DFT results

LAK on r²SCAN geometries gives an O atom (bonded to 2 In and 1 Ga; 3.03 Å from the defect) at an O vacancy (charge +2; the missing O was bonded to 3 In; nearest metals In at 2.3 Å, In at 2.5 Å, In at 2.7 Å, Ga at 3.2 Å and Ga at 3.6 Å) in amorphous InGaZnO4 of low density (4.75 g/cm³) (remark: such values missed their lab check; a learned potential made the glass) a quadrupole coupling C_Q of ¹⁷O of 5.37 MHz.

transition-state theory on r²SCAN+rVV10 predicts that the reaction RuO4 → RuO3* + O* (opening one of the surface's Si-O bonds) on amorphous SiO2 after drying, with exposed, strained Si and a free OH coverage of 1.4 per nm² (1.45 nm² supercell, gas pressure 10 Pa) (remark: this method missed its lab check on sticking probabilities; a higher saddle may lie on the way; an unconfirmed saddle; one patch of a glass that a learned potential made; the product can fall back, so it assumes a further step that takes 1 s; the slab has a lower form; with estimated vibrations) has a log10 of the net rate per site in s⁻¹, ignoring competing reactions (150 °C) of -4.6, a log10 of the net rate per site in s⁻¹, ignoring competing reactions (250 °C) of -6.2, a log10 of the net rate per site in s⁻¹, ignoring competing reactions (350 °C) of -7.3 and a log10 of the net rate per site in s⁻¹, ignoring competing reactions (450 °C) of -8.1.